With a dielectric-dependent hybrid with spin–orbit coupling, we obtain for BaTiO3/K0.5Na0.5NbO3 on SrTiO3(001) a valence band offset (BaTiO3 relative to K0.5Na0.5NbO3) of 0.334 eV, a calculated bandgap of BaTiO3 of 3.20 eV and a calculated bandgap of K0.5Na0.5NbO3 of 3.11 eV.
Calculations on InGa2N3 (space group Cmc21) with r2SCAN yield a mean atomic volume of 12.6 Å^3/atom.
Calculations on a Ge3N4(10-10) [P31c]/ZnCN2(110) [I-42d] stack with r2SCAN+rVV10 yield a W_sep of 1.34 J/m^2, a minimum interfacial distance of 1.84 angstrom and an interface dipole potential of -0.452 eV.
With r2SCAN+rVV10 with HSE06 band edges, we obtain for Cmc21 Si2N2O(110) on Fm-3m ZrO2(110) a valence band offset (Si2N2O relative to ZrO2) of 0.464 eV and a conduction band offset (Si2N2O relative to ZrO2) of 2.12 eV.
With HSE06 with spin–orbit coupling, we obtain for an In0.875Ga0.125P/In0.8125Al0.1875As0.9375P0.0625 heterostructure, coherently strained to (001)-oriented InP a conduction band offset (In0.8125Al0.1875As0.9375P0.0625 relative to In0.875Ga0.125P) of -0.192 eV, a valence band offset (In0.875Ga0.125P relative to In0.8125Al0.1875As0.9375P0.0625) of -0.353 eV, a calculated bandgap of In0.875Ga0.125P of 1.35 eV and a calculated bandgap of In0.8125Al0.1875As0.9375P0.0625 of 0.801 eV.
With r2SCAN+rVV10, we obtain for a KCl(110) [Fm-3m]/Ga2AsP(112) [P-4m2] [zincblende (110)] stack a W_sep of 0.306 J/m^2, a minimum interfacial distance of 2.32 angstrom and an interface dipole potential of -1.14 eV.
Calculations on a KHoS2(10-14) [R-3m]/ZrS3(001) [P2_1/m] stack with r2SCAN+rVV10 yield a W_sep of 0.300 J/m^2, a minimum interfacial distance of 3.26 angstrom and an interface dipole potential of -0.125 eV.
Calculations on a Ba0.5Pb0.5Hf0.5Ti0.5O3/BaHf0.5Sn0.5O3 heterostructure, coherently strained to (001)-oriented SrZr0.5Hf0.5O3 with a dielectric-dependent hybrid with spin–orbit coupling (remark: this method failed a lab check: barrier for electrons) yield a conduction band offset (BaHf0.5Sn0.5O3 relative to Ba0.5Pb0.5Hf0.5Ti0.5O3) of 2.16 eV.
Calculations on P63/mmc LaSeF(0001) on F-43m BeSe(111)A with r2SCAN+rVV10 with HSE06 band edges yield a valence band offset (LaSeF relative to BeSe) of -0.0468 eV and a conduction band offset (LaSeF relative to BeSe) of -0.935 eV.
With r2SCAN+rVV10, we obtain for a Ta(110) coating on TiO2(101) (anatase type) (remark: this method failed a lab check: a work of adhesion's change between two substrates) a W_sep of 2.22 J/m^2, a min(W_sep, 2γ_metal) of 2.22 J/m^2 and a contact angle θ of 103 °.
With HSE06 with spin–orbit coupling, we obtain for Ge/Si0.34375Ge0.65625 on Ge(110) a conduction band offset (Si0.34375Ge0.65625 relative to Ge) of -0.0372 eV, a valence band offset (Ge relative to Si0.34375Ge0.65625) of 0.223 eV, a calculated bandgap of Ge of 0.716 eV and a calculated bandgap of Si0.34375Ge0.65625 of 0.902 eV.
With r2SCAN+rVV10, we obtain for Pm-3m NdCd(110) on P213 FeSi(110) a minimum interfacial distance of 2.62 angstrom and an interface dipole potential of -1.70 eV.